Simulation summary

ωB97M-V//PBE0-D3(BJ) gives the gas-phase reaction [ZnEt2]2 → 2 ZnEt2 (remark: not checked against measurements; the dimer is a loose pair) a ΔH_298K of dissociation of 24.1 kJ mol⁻¹, a free energy change ΔG for the reaction at 298 K, 1 bar of -29 kJ mol⁻¹, a free energy change ΔG for the reaction at 500 K, 1 bar of -69 kJ mol⁻¹ and a free energy change ΔG for the reaction at 700 K, 1 bar of -108 kJ mol⁻¹.
rev-vdW-DF2//r2SCAN+rVV10 gives the reaction Al* + 3 F* + 2 NH3(g) → Al vacancy + AlF3(NH3)2(g) at a top Al atom (originally bonded to 3 O and 3 F) on (0001) surface of fluorinated α-Al₂O₃, 15.3 F atoms/nm² (surface area of 1.37 nm² per cell) (remark: not checked against measurements) an overall reaction energy per atom removed of 1.46 eV.
rev-vdW-DF2//r2SCAN+rVV10 gives the reaction 1/2 S2(g) → S(surface) on initially clean Ni(111) after adsorption of 19.2 S atoms per nm² (surface area of 0.62 nm² per cell) (remark: r2SCAN+rVV10 missed its lab check; a rebuilt layer, which a real surface needn't reach; its electronic state is in doubt) a ΔEr averaged over coverage from 0 to this value of -1.88 eV and a mean energy change of the reaction on going from 14.4 nm⁻² to this coverage of -1.50 eV.
LAK on r2SCAN geometries predicts that an O atom (bonded to 2 In, 1 Ga and 1 Zn; 3.59 Å from the defect) at an O vacancy (charge 0; the missing O was bonded to 3 In and 1 Zn; nearest metals In at 1.5 Å, In at 2.0 Å, In at 2.4 Å, Zn at 2.5 Å and Zn at 3.1 Å) in amorphous InGaZnO₄ (remark: such values missed their lab check; a learned potential made the glass) has an electric quadrupole coupling constant C_Q of the O-17 nucleus of -2.84 MHz.
DFT-PBEsol predicts that the band of the Si-O stretch of OH bonded to Si (mixed with the motion of the slab's own bonds; one mode per cell) at the reacting site before the step O-SiH2I* + H2O → O-SiH2(OH)* + HI (earlier: SiH2I2 binds at O-H and loses I as HI) on α-cristobalite SiO₂(101) surface with 4.9 single silanol groups per nm² (in-plane cell area of 1.6 nm²) has a mean length of the bonds involved in the stretch of 1.635 Å.
r2SCAN+rVV10 predicts that W(CO)₆/O-terminated TiN(111), O filling the next N layer, one in three O bearing H (adsorbed as the whole molecule, 1.08 per square nanometre) (remark: not checked against measurements; an idealized termination) has an E_slab+ads − E_slab − E_ads,free of -0.53 eV.
transition-state theory on optB88-vdW//r2SCAN+rVV10 predicts that the reaction Ru(EtCp)* + H2 → RuH(EtCp)* + H* (with that H on an atom that held the fragment) on amorphous Si3N4 with 4.3 NH2 and 4.3 NH per nm², carrying the product of N-H* + Ru(EtCp)(dmpd) → N-Ru(EtCp)* + Hdmpd (1.16 nm² periodic slab, gas held at 10 Pa) (remark: not checked against measurements; a higher saddle may lie on the way; an unconfirmed saddle; from a constrained structure, not a true saddle; includes a rearrangement of the surface; its edge-sharing tetrahedra may be unusually reactive; one patch of a glass that a learned potential made; the precursor's own reaction is doubtful; the product can fall back, so it assumes a further step that takes 1 s; the reference surface relaxed to a lower form; the slab has a lower form) has a common logarithm of the net per-site reaction rate in s⁻¹ at 150 °C, competition from other reactions ignored of -10.9, a common logarithm of the net per-site reaction rate in s⁻¹ at 250 °C, competition from other reactions ignored of -10.9, a common logarithm of the net per-site reaction rate in s⁻¹ at 350 °C, competition from other reactions ignored of -10.9 and a common logarithm of the net per-site reaction rate in s⁻¹ at 450 °C, competition from other reactions ignored of -10.9.
rev-vdW-DF2 gives CF₂O* → CFO* + F* on Ir(111) (remark: this method missed its lab check) an intrinsic activation energy of the surface step, from the adsorbed reactant of 0.08 eV and a transition-state energy referenced to the vapor-phase reactant of -0.40 eV.
LAK on r2SCAN geometries predicts that a Zn atom (bonded to 4 O; 2.45 Å from the defect) at interstitial H (charge -1; as H on metal; nearest metals Zn at 1.7 Å, In at 2.0 Å, Zn at 2.4 Å, Ga at 3.2 Å and In at 3.2 Å) in amorphous multicomponent oxide with In, Ga and Zn cations in a mole ratio of 4:2:3 (remark: such values missed their lab check; a learned potential made the glass; usually not the lowest form at this charge) has a zinc-67 quadrupolar coupling C_Q of 25.0 MHz.
RPBE predicts that a 6-atom Ni cluster on Ag(111) (unreacted with the surface) (remark: the same calculation in r2SCAN+rVV10 missed its lab check; the program warned about an electronic state) has an energy of the heaped or upright form less the flat-lying form of 0.01 eV.
hybrid DFT (HSE06) predicts that V_Hf–V_O in HZO (Pc, No. 7) (polar orthorhombic phase, Hf and Zr in alternate (001) planes, charge -3, spin 1/2, on the O site with 2 Hf and 1 Zr at a mean 2.11 Å, about C1 symmetry, nucleus: O with 2 Hf at 2.11 to 2.24 Å and 2 Zr at 2.13 to 2.28 Å, 2.28 Å from the atom with the most spin) has a p contribution to the site's PAW-sphere spin magnetisation of 0.006 electrons.
LAK on r2SCAN geometries gives an In atom (bonded to 5 O; to 4 O without the defect; 3.70 Å from the defect) at an O vacancy holding two H (charge 0; as two H on metals; the missing O was bonded to 4 In; nearest metals In at 2.2 Å, In at 2.2 Å, In at 2.2 Å, In at 2.3 Å and In at 3.7 Å) in amorphous multicomponent oxide with In, Ga and Zn cations in a mole ratio of 4:1:1 (remark: such values missed their lab check, which had only other elements; a learned potential made the glass; includes a lasting rearrangement of the glass) an indium-115 quadrupolar coupling C_Q of 216 MHz.
transition-state theory on HSE06-D3(BJ)//r2SCAN+rVV10 gives the reaction AsH2* + H* → AsH* + H2(g) (elimination from an adsorbed fragment; the group's H leaves with the other site's H) at neighbouring atoms of two dimers in one row (Si-AsH2 and Si-H) on H-terminated Si(001)-(2×1) except at the reaction site (A = 2.36 nm² per surface cell) (remark: not checked against measurements; a spin crossing wasn't calculated; its electronic state is in doubt; the saddle may be that of another motion) a log₁₀ of the first-order rate constant for barrier crossing at 400 °C, in s⁻¹ of -1.2, a log₁₀ of the first-order rate constant for barrier crossing at 600 °C, in s⁻¹ of 2.4, a log₁₀ of the first-order rate constant for barrier crossing at 800 °C, in s⁻¹ of 4.6 and a log₁₀ of the first-order rate constant for barrier crossing at 1000 °C, in s⁻¹ of 6.2.
r2SCAN+rVV10 predicts that Ce-substituted ZrO₂ with the tetragonal P42/nmc structure and an Ce cation fraction of 6.25% (fully relaxed Zr₃₀Ce₂O₆₄ supercell, one special quasi-random structure) has an ECN of Ce of 7.6, a mean bond length around Ce of 2.292 Å, an ECN of Zr of 6.7, a mean bond length around Zr of 2.159 Å, an ECN of O of 3.4 and a mean bond length around O of 2.166 Å.
DFT-PBEsol predicts that Li3Pb (Fm-3m) (r2SCAN structure) has a ⟨vF⟩ of 8.56 ×10⁵ m/s.
PBEsol ΔSCF on r2SCAN+rVV10 geometries gives an O atom (in ClMoO2; bonded to Mo; accepting an H bond from O; one of 2 alike) of the adsorbed product of the step O-H* + MoO2Cl2 → O-MoO2Cl* + HCl on 4H-SiC(0001), with one OH on each top Si atom (coverage 1.02 per nm²) (remark: not checked against measurements; an idealized termination; the product may have lower forms; less sure, as electrons probably drifted into a level that the hole pulls down) a ΔBE(O 1s) vs. O bonded to Mo in MoO₂Cl₂(g) of -3.05 eV.
B2GP-PLYP-D3(BJ)//ωB97X-D3(BJ) gives the gas-phase ion-pair formation e⁻ + MnCpF → MnCp⁺ + F⁻ + e⁻ (remark: not checked against measurements) a thermochemical threshold at 0 K of 8.82 eV.
r2SCAN-D4//ωB97X-D3(BJ) predicts that gas-phase silyl group transfer between InCl₃ and SiH₂Cl₂ producing In(SiHCl₂)Cl₂ and HCl (remark: not checked against measurements) has a ΔH of reaction at 298 K of 65.9 kJ mol⁻¹.
PBEsol + Boltzmann transport with electron-phonon scattering predicts that LaRh (Cmcm, No. 63) (a < c < b) (remark: the same calculation in r2SCAN missed its lab check on Hall coefficients for a constant mean free path) has an ordinary low-field Hall coefficient RH for B ∥ a at 295 K (negative for electrons) of -7.76 ×10⁻¹⁰ m³/C, an ordinary Hall effect (OHE) coefficient in a weak b-axis magnetic field at 295 K (negative for electrons) of 5.89 ×10⁻¹⁰ m³/C, a low-field ordinary Hall coefficient RH at 295 K for B ∥ c of -18.6 ×10⁻¹⁰ m³/C, a 295 K ordinary Hall coeff. (low field, avg. over directions, − for electrons, + for holes) of -6.82 ×10⁻¹⁰ m³/C and a Hall mobility μH limited by electron-phonon scattering (T = 295 K, from orientationally averaged quantities) of 22 cm²/Vs.
HSE06 on r2SCAN geometries gives a Ga atom (with a share of the trapped electrons; neighbours O at 1.91, 1.95 and 2.01 Å; nearest metal Ga at 2.45 Å; 1.63 Å from the defect) at an O vacancy holding one H (charge -1; as H on metal; the missing O was bonded to 3 Ga; nearest metals Ga at 1.1 Å, Ga at 1.6 Å, Ga at 2.5 Å, Ga at 3.1 Å and Ga at 3.4 Å) in amorphous Ga₂O₃ (remark: such values missed their lab check; a learned potential made the glass; metals trap two of the electrons, and in HSE06 such forms are almost never as stable as charge +1) a quadrupole interaction constant C_Q of the ⁷¹Ga nucleus of -27.5 MHz and an electric-field-gradient (EFG) asymmetry η of 0.43.
rev-vdW-DF2 predicts that the reaction Al(CH₃)₃* + TiI₄* → Al(CH₃)₃I* + TiI₃* on the Al-terminated Al₃Ti(110) surface (remark: this method missed its lab check; close to its periodic image, so may depend on the cell's size; the path may rise further; a much lower path may exist; only an estimate, as no saddle converged) has an activation barrier with respect to the separately adsorbed reactants of 1.88 eV.
TASK on r2SCAN geometries gives indium-doped Si₃Ge (P-4m2) containing 2.5×10²⁰ cm⁻³ of substitutional In_Si (0.694% of that sublattice) (ordered alloy, periodic array of neutral dopants, site beside 2 Si and 2 Ge, at the undoped r2SCAN lattice, site symmetry mm2, no spin-orbit coupling) (remark: not checked against measurements; another form is close in energy, and other methods may prefer it; the Fermi level is uncertain) a hole Fermi energy measured down from the top of the valence band of 0.181 eV and a distance of the Fermi level below the bottom of the conduction band of 0.853 eV.
B2GP-PLYP-D3(BJ)//ωB97X-D3(BJ) gives the gas-phase dissociative ionization e⁻ + AsH2(NHtBu) → AsH2 + NHtBu⁺ (rearranged) + 2 e⁻ (remark: not checked against measurements) a thermochemical threshold at 0 K of 7.43 eV.
r2SCAN-D4//ωB97X-D3(BJ) gives the electron-impact fragmentation of GaCl(OH)₂ gas into the positive ion GaCl(OH)⁺ and the negative ion OH⁻ (remark: not checked against measurements) a thermochemical threshold at 0 K of 10.61 eV.
ωB97M-V//ωB97X-D3(BJ) predicts that SnOCl₂⁻(g) → SnOCl⁻(g) + Cl(g) (remark: not checked against measurements) has an energy change on dissociation at 0 K of 2.63 eV.
HSE06 on r2SCAN+rVV10 geometries gives polar orthorhombic (Pca21) ZrO2 with Y on 6.25% of the cation sites and compensating vacancies on 1.56% of the O sites ((111) film at -1% biaxial strain, one quasi-random Zr30Y2O63 cell, lowest unconstrained path found for polarization reversal in 32 formula units) (remark: not checked against measurements) a ΔEsw (switching barrier) of 27.6 meV per formula unit.
transition-state theory on ωB97M(2)//ωB97M-V predicts that the gas-phase reaction InCl2(NHEt) → InCl2(NH2) + C2H4 (remark: not checked against measurements) has a log10 of the high-pressure-limit rate constant in s⁻¹ at 200 °C of -17.7, a log10 of the high-pressure-limit rate constant in s⁻¹ at 300 °C of -12.2 and a log10 of the high-pressure-limit rate constant in s⁻¹ at 400 °C of -8.4.
r2SCAN+rVV10 predicts that the reaction Si(OH)(OtBu)3 → Si(OH)(OtBu)2* + OtBu* (Si(OH)(OtBu)3 = tris(tert-butoxy)(hydroxy)silane) on bare Mo(110) (1.12 nm² cell) (remark: not checked against measurements) has a ΔEr for forming the adsorbed products from the non-interacting reactants, with the surface annealed of -3.23 eV.
B2GP-PLYP-D3(BJ)//ωB97X-D3(BJ) predicts that gaseous NbMe2⁺ (triplet, cation of: dimethylniobium) (remark: the singlet is spin-contaminated, so the true gap is probably about twice this) has a singlet energy relative to the triplet (without ZPE) of 0.28 eV.
RPBE on rescaled r2SCAN geometries gives an unsupported (110) film with a thickness of 0.63 nm, made of rhodium aluminide (Pm3̄m, No. 221) (3 ML, T = 300 K, I ∥ [001]) (remark: not checked against measurements) a ballistic conductance divided by width (Gb/W) of 6.57 G₀/nm, a ballistic electrical conductance divided by cross-section area of 0.795 ×10¹⁵ S/m², a (G_bal/A)/(G_bal/A)_bulk of 1.66 and a relative conductivity σ/σ_bulk (constant-τ approximation, same τ for both) of 1.27.
transition-state theory with Eckart tunneling on ωB97M-V//ωB97X-D3(BJ) predicts that the gas-phase abstraction Ru(chd)(CO)3 + H → Ru(cyclo[CH2CHCHCHCHCH])(CO)3 + H2 (chd: 1,3-cyclohexadiene) (remark: not checked against measurements) has a decadic logarithm of the fraction of reactive collisions in the infinite-pressure limit at 100 °C of -4.0, a decadic logarithm of the fraction of reactive collisions in the infinite-pressure limit at 200 °C of -3.6, a decadic logarithm of the fraction of reactive collisions in the infinite-pressure limit at 300 °C of -3.3 and a decadic logarithm of the fraction of reactive collisions in the infinite-pressure limit at 400 °C of -3.1.
rev-vdW-DF2 predicts that the reaction Sc(Me-amd)(Cp)* → Sc(Me-amd)* + (Cp)* on Al/Sc-terminated Al3Sc(111) (Me-amd: N,N'-dimethylacetamidinate) (remark: this method missed its lab check; DFT didn't follow the whole path) has an intrinsic activation energy of the surface step, from the adsorbed reactant of 1.42 eV.